Calculated properties

formula	space group	case	functional	remark	result
AuInBi	P6$_3$mc, #186	-	HSE12s	-	density of states within about 0.2 eV of the Fermi energy 0.420 states/eV per atom
CaLaZnIn	F$\bar{4}$3m, #216	-	PET-OMAD-S (machine-learned potential)	-	VRH shear modulus G 20.03 GPa; polycrystalline Young's modulus (Hill) 52.44 GPa; elastic stiffness coefficient c$_{11}$ 58.93 GPa; elastic stiffness coefficient c$_{12}$ 39.24 GPa; elastic stiffness coefficient c$_{44}$ 32.11 GPa; Poisson's ratio (Voigt–Reuss–Hill average) 0.309
LuTlPo$_2$(11$\bar{2}$0) slab	R$\bar{3}$m, #166	6.6 Å film	WC	doubtful: it includes the strain energy of another functional's geometry	surface energy σ 0.60 J/m^2
MgZn$_2$Al$_3$Sb$_3$Te$_3$	Cm, #8	-	WC	-	V/N 30.1 Å^3/atom
wolframite InTaO4	P2/c	Pt substituting for Ta, 1 in 4	BLYP	doubtful: it includes the strain energy of another functional's geometry	energy of substitution 10.00 eV
Y$_5$SnS$_4$	I4/m, #87	-	DFT (PBEsol)	-	density of states within about 0.4 eV of the Fermi energy 0.386 states/eV per atom
GdPd$_2$GaSi$_2$	Cmmm, #65	-	DFT (PBEsol)	-	Si–neighbour distance averaged over the 8 closest atoms 2.578 Å
YNbN2	Pnma	neutral N vacancy (next to 3 Nb and 3 Y), 32-atom cell	DFT (r2SCAN)	-	density of states within about 0.4 eV of the Fermi energy 0.313 states/eV per atom
LiF$_2$H	P6$_3$/mmc, #194	neutral H interstitial (H$_{i}$), 32-atom cell, from the pure elements	hybrid DFT (HSE06)	doubtful: it includes the strain energy of another functional's geometry	formation enthalpy 3.24 eV
Y2CuGa	-	(110) film, about 7 Å thick, with In for the outermost Ga	DFT (PBEsol)	-	average nearest-neighbor distance ⟨d$_{NN}$⟩ 2.932 Å; thickness excluding van der Waals radii 5.634 Å; nearest-neighbour separation between a substitutional atom and the host film 3.069 Å
BaPt4Si4	I4/m	(100) surface, 12.7 Å film	BLYP	-	work function 3.52 eV
Ni2Sn3	-	(0001) film, about 11 Å thick	hybrid DFT (HSE06)	-	density of states within about 0.2 eV of the Fermi energy 0.457 states/eV per atom